compound	system	theory	remark	initial-state ΔBE(Zn 1s) vs. the Zn mean in the defect-free film [eV]	Zn 1s binding energy shift in the initial-state approximation, relative to the same atom without the defect [eV]
a-InGaZnO (In:Ga:Zn = 5:1:6)	Zn atom (bonded to 4 O; to 5 O without the defect; 2.38 Å from the defect) at an O vacancy holding two H (charge +2; as one H on metal and a hydroxyl; the missing O was bonded to 1 In and 3 Zn; nearest metals Zn at 1.8 Å, In at 2.0 Å, Zn at 2.4 Å, Zn at 2.4 Å and In at 3.6 Å)	r2SCAN	not checked against measurements; a learned potential made the glass; includes a lasting rearrangement of the glass; without the cell's charged background, about 0.2 eV higher per unit of positive charge; with the core hole its sign may differ	0.23	0.54
low-density non-crystalline InGaZnO₄ (mass density 5.24 g/cm³)	Zn atom (bonded to 4 O; 3.09 Å from the defect) at an O vacancy holding one H (charge -1; as H on metal; the missing O was bonded to 2 Ga and 1 Zn; nearest metals Ga at 1.8 Å, Ga at 1.9 Å, Zn at 2.4 Å, Zn at 3.1 Å and Zn at 3.3 Å)	r2SCAN	not checked against measurements; a learned potential made the glass; metals trap two of the electrons, and in HSE06 such forms are almost never as stable as charge +1; without the cell's charged background, about 0.2 eV higher per unit of positive charge; with the core hole its sign may differ	-0.07	0.14
amorphous In-Ga-Zn oxide (In:Ga:Zn = 4:2:3)	Zn atom (bonded to 4 O; 2.45 Å from the defect) at interstitial H (charge +1; as a hydroxyl; nearest metals Zn at 2.4 Å, In at 2.5 Å, Zn at 2.6 Å, In at 2.7 Å and Ga at 3.0 Å)	r2SCAN	not checked against measurements; a learned potential made the glass; without the cell's charged background, about 0.2 eV higher per unit of positive charge; with the core hole its sign may differ	0.12	0.52
a-InGaZnO (In:Ga:Zn = 1:3:6)	Zn atom (bonded to 3 O; to 4 O without the defect; 2.36 Å from the defect) at interstitial H (charge -1; as a hydroxyl; nearest metals Ga at 2.3 Å, Zn at 2.4 Å, Zn at 2.5 Å, Zn at 2.6 Å and Zn at 2.6 Å)	r2SCAN	not checked against measurements; a learned potential made the glass; metals trap two of the electrons, and in HSE06 such forms are almost never as stable as charge +1; includes a lasting rearrangement of the glass; without the cell's charged background, about 0.2 eV higher per unit of positive charge; with the core hole its sign may differ	0.38	0.33
amorphous In-Ga-Zn oxide (In:Ga:Zn = 1:3:2)	Zn atom (bonded to 5 O; 3.94 Å from the defect) at interstitial H (charge +1; as a hydroxyl; nearest metals Ga at 2.5 Å, Ga at 2.6 Å, In at 2.9 Å, In at 3.3 Å and Zn at 3.5 Å)	r2SCAN	not checked against measurements; a learned potential made the glass; without the cell's charged background, about 0.2 eV higher per unit of positive charge; with the core hole its sign may differ	-0.39	0.02
amorphous In-Ga-Zn oxide (In:Ga:Zn = 1:1:4)	Zn atom (with a share of the trapped electrons; neighbours O at 1.92, 1.98 and 2.05 Å; nearest metal In at 2.58 Å; 2.47 Å from the defect) at interstitial H (charge -1; as a hydroxyl; nearest metals Zn at 2.4 Å, Zn at 2.5 Å, Ga at 2.5 Å, Ga at 2.8 Å and In at 3.2 Å)	r2SCAN	not checked against measurements; a learned potential made the glass; it may ionize in a larger cell; metals trap two of the electrons, and in HSE06 such forms are almost never as stable as charge +1; includes a lasting rearrangement of the glass; without the cell's charged background, about 0.2 eV higher per unit of positive charge; with the core hole its sign may differ	0.51	0.34
a-InGaZnO (In:Ga:Zn = 1:1:2)	Zn atom (neighbours O at 1.98, 1.98 and 2.02 Å; H at 1.61 Å; nearest metal Zn at 2.94 Å; 1.61 Å from the defect) at an O vacancy holding one H (charge -1; as H on metal; the missing O was bonded to 1 In, 1 Ga and 2 Zn; nearest metals Zn at 2.1 Å, In at 2.3 Å, Zn at 2.3 Å, Ga at 2.5 Å and Ga at 3.4 Å)	r2SCAN	not checked against measurements; a learned potential made the glass; metals trap two of the electrons, and in HSE06 such forms are almost never as stable as charge +1; includes a lasting rearrangement of the glass; without the cell's charged background, about 0.2 eV higher per unit of positive charge; with the core hole its sign may differ	0.92	0.71
amorphous ternary oxide containing indium and zinc in a mole ratio of 2 to 1	Zn atom (bonded to 4 O; 3.71 Å from the defect) at interstitial H (charge -1; as a hydroxyl; nearest metals Zn at 2.3 Å, Zn at 2.5 Å, In at 2.7 Å, In at 2.9 Å and In at 2.9 Å)	r2SCAN	not checked against measurements; a learned potential made the glass; it may ionize in a larger cell; metals trap two of the electrons, and in HSE06 such forms are almost never as stable as charge +1; includes a lasting rearrangement of the glass; without the cell's charged background, about 0.2 eV higher per unit of positive charge; with the core hole its sign may differ	0.14	0.04
amorphous Ga-Zn oxide (Ga:Zn = 1:1)	Zn atom (bonded to 3 O; to 4 O without the defect; 2.30 Å from the defect) at an O vacancy (charge 0; the missing O was bonded to 2 Ga and 2 Zn; nearest metals Ga at 1.4 Å, Ga at 1.6 Å, Zn at 2.3 Å, Zn at 2.8 Å and Zn at 2.9 Å)	r2SCAN	not checked against measurements; a learned potential made the glass; with the core hole its sign may differ	0.53	0.66
amorphous In-Ga-Zn oxide (In:Ga:Zn = 1:2:1)	Zn atom (bonded to 4 O; to 5 O without the defect; 2.53 Å from the defect) at an O vacancy holding one H (charge -1; as H on metal; the missing O was bonded to 1 In, 1 Ga and 1 Zn; nearest metals Ga at 1.7 Å, In at 2.1 Å, Zn at 2.5 Å, Ga at 2.9 Å and Ga at 3.1 Å)	r2SCAN	not checked against measurements; a learned potential made the glass; it may ionize in a larger cell; metals trap two of the electrons, and in HSE06 such forms are almost never as stable as charge +1; without the cell's charged background, about 0.2 eV higher per unit of positive charge; with the core hole its sign may differ	0.37	0.23
amorphous In-Ga-Zn oxide (In:Ga:Zn = 4:1:1)	Zn atom (bonded to 4 O; 3.37 Å from the defect) at an O vacancy holding two H (charge +2; as one H on metal and a hydroxyl; the missing O was bonded to 2 In, 1 Ga and 1 Zn; nearest metals In at 1.6 Å, Ga at 2.4 Å, In at 2.5 Å, Zn at 2.8 Å and In at 3.7 Å)	r2SCAN	not checked against measurements; a learned potential made the glass; without the cell's charged background, about 0.2 eV higher per unit of positive charge; with the core hole its sign may differ	0.24	-0.02
amorphous ternary oxide containing indium and zinc in a mole ratio of 1 to 3	Zn atom (bonded to 4 O; 2.84 Å from the defect) at an O vacancy holding two H (charge +2; as one H on metal and a hydroxyl; the missing O was bonded to 3 In and 1 Zn; nearest metals Zn at 2.1 Å, In at 2.1 Å, In at 2.2 Å, In at 2.7 Å and Zn at 2.8 Å)	r2SCAN	not checked against measurements; a learned potential made the glass; without the cell's charged background, about 0.2 eV higher per unit of positive charge; with the core hole its sign may differ	0.17	-0.29
amorphous ternary oxide containing gallium and zinc in a mole ratio of 1 to 5	Zn atom (bonded to 5 O; 3.62 Å from the defect) at an O vacancy holding one H (charge -1; as H on metal; the missing O was bonded to 4 Zn; nearest metals Zn at 1.7 Å, Zn at 2.1 Å, Zn at 2.2 Å, Zn at 2.7 Å and Ga at 3.1 Å)	r2SCAN	not checked against measurements; a learned potential made the glass; it may ionize in a larger cell; metals trap two of the electrons, and in HSE06 such forms are almost never as stable as charge +1; without the cell's charged background, about 0.2 eV higher per unit of positive charge; with the core hole its sign may differ	-0.18	-0.05
amorphous ternary oxide containing indium and zinc in a mole ratio of 1 to 5	Zn atom (neighbours O at 1.95, 1.97 and 2.15 Å; H at 1.61 Å; nearest metal Zn at 2.68 Å; 1.61 Å from the defect) at interstitial H (charge -1; as H on metal; nearest metals Zn at 1.6 Å, Zn at 1.7 Å, Zn at 2.7 Å, Zn at 2.8 Å and In at 2.8 Å)	r2SCAN	not checked against measurements; a learned potential made the glass; usually not the lowest form at this charge; without the cell's charged background, about 0.2 eV higher per unit of positive charge; with the core hole its sign may differ	0.49	0.16
amorphous ternary oxide containing gallium and zinc in a mole ratio of 1 to 2	Zn atom (bonded to 4 O; 3.08 Å from the defect) at an O vacancy holding two H (charge 0; as two H on metals; the missing O was bonded to 1 Ga and 3 Zn; nearest metals Zn at 1.6 Å, Ga at 1.9 Å, Zn at 1.9 Å, Zn at 3.0 Å and Zn at 3.2 Å)	r2SCAN	not checked against measurements; a learned potential made the glass; with the core hole its sign may differ	0.02	0.16
amorphous In-Ga-Zn oxide (In:Ga:Zn = 5:1:3)	Zn atom (bonded to 5 O; to 4 O without the defect; 3.24 Å from the defect) at an O vacancy (charge 0; the missing O was bonded to 4 In; nearest metals In at 1.7 Å, In at 1.9 Å, In at 2.1 Å, In at 2.6 Å and Zn at 3.2 Å)	r2SCAN	not checked against measurements; a learned potential made the glass; it may ionize in a larger cell; with the core hole its sign may differ	-0.24	-0.11